DFT (PBEsol) predicts that HfGaAl (P4/nmm, #129) has a density of states within about 0.2 eV of the Fermi level of 0.380 states/eV per atom.